Calculated properties

Task: estimate the r2SCAN result for Ca₅(BO₃)₃F in Cm.
Answer: highest polar LO phonon frequency 1373 cm⁻¹

Task: estimate the r2SCAN result for AlVO4 in Cmcm.
Answer: highest polar LO phonon frequency 1060 cm⁻¹

Q: What does r²SCAN+U and HSE06 give for Ni3TeO6 in R3?
A: The highest polar LO phonon frequency is 707 cm⁻¹.

Task: estimate the r2SCAN result for La2SiO4(CN2) in P21/c.
Answer: highest polar LO phonon frequency 2098 cm⁻¹

Task: estimate the r²SCAN+U and HSE06 result for trirutile CoTa₂O₆.
Answer: highest polar LO phonon frequency 877 cm⁻¹

Task: estimate the r2SCAN result for luzonite-type InGa₃P₄.
Answer: highest polar LO phonon frequency 379 cm⁻¹

Task: estimate the r2SCAN result for BaB2O4 in R-3c.
Answer: highest polar LO phonon frequency 1509 cm⁻¹

Task: estimate the r²SCAN+U and HSE06 result for BaCoRuO₆ in P312.
Answer: highest polar LO phonon frequency 706 cm⁻¹

Q: What does r2SCAN give for Rb₃(CO₃)F in R-3c?
A: The highest polar LO phonon frequency is 1439 cm⁻¹.

Q: What does r²SCAN+U and HSE06 give for Co2In2O7 in I41/amd?
A: The highest polar LO phonon frequency is 724 cm⁻¹.

Q: What does r2SCAN give for post-perovskite Al₂O₃?
A: The highest polar LO phonon frequency is 918 cm⁻¹.

Q: What does r²SCAN+U and HSE06 give for fresnoite-type Rb₂V₃O₈?
A: The highest polar LO phonon frequency is 1050 cm⁻¹.

Q: What does r²SCAN and HSE06 give for AgIrF₅ in C2/c?
A: The highest polar LO phonon frequency is 633 cm⁻¹.

Task: estimate the r2SCAN result for Ba₄InTaO₈ in Cmmm.
Answer: highest polar LO phonon frequency 664 cm⁻¹

Q: What does r2SCAN give for sulvanite-type Cu₃TaSe₄?
A: The highest polar LO phonon frequency is 284 cm⁻¹.

Task: estimate the r2SCAN result for Hf₂O(PO₄)₂ in Cmce.
Answer: highest polar LO phonon frequency 1302 cm⁻¹

Task: estimate the r²SCAN+U and HSE06 result for fayalite (Fe₂SiO₄).
Answer: highest polar LO phonon frequency 1020 cm⁻¹

Task: estimate the r2SCAN result for Ca₂CdTeO₆ in P2₁/c.
Answer: highest polar LO phonon frequency 728 cm⁻¹

Task: estimate the r²SCAN and HSE06 result for BaZnIrO₅ in C2/c.
Answer: highest polar LO phonon frequency 807 cm⁻¹

Q: What does r²SCAN+U and PBEsol+U give for Bi₁₂MnO₂₀ in C2?
A: The highest polar LO phonon frequency is 706 cm⁻¹.

Q: What does r²SCAN+U and HSE06 give for Zn₂FeTa₂O₈ in C2/c?
A: The highest polar LO phonon frequency is 847 cm⁻¹.

Q: What does r2SCAN give for chalcopyrite BeSiN2 in I-42d?
A: The highest polar LO phonon frequency is 1101 cm⁻¹.

Q: What does r2SCAN give for Al₄SiC₄ in P6₃mc?
A: The highest polar LO phonon frequency is 913 cm⁻¹.

Task: estimate the r²SCAN and HSE06 result for Cu₂WO₅ in C2/m.
Answer: highest polar LO phonon frequency 1013 cm⁻¹

Task: estimate the r2SCAN result for Ba₃MoO₆ in P2₁/c.
Answer: highest polar LO phonon frequency 668 cm⁻¹

Q: What does r²SCAN+U and HSE06 give for CuMg₂Co₃O₈ in R3m?
A: The highest polar LO phonon frequency is 743 cm⁻¹.

Q: What does r²SCAN and r²SCAN+rVV10 give for CsHoZnSe₃ in Cmcm?
A: The highest polar LO phonon frequency is 246 cm⁻¹.

Q: What does r2SCAN give for CuAlTeSe in Cc?
A: The highest polar LO phonon frequency is 363 cm⁻¹.

Task: estimate the r²SCAN+U and HSE06 result for Sr₂Ni(PO₄)₂ in P2₁/c.
Answer: highest polar LO phonon frequency 1158 cm⁻¹

Task: estimate the r2SCAN result for delafossite AgInO₂ in R-3m.
Answer: highest polar LO phonon frequency 641 cm⁻¹

Task: estimate the r2SCAN result for Mg₂Si₅N₈ in Cc.
Answer: highest polar LO phonon frequency 1124 cm⁻¹

Task: estimate the r2SCAN result for Na5Dy4Si4O16F in I-4.
Answer: highest polar LO phonon frequency 1039 cm⁻¹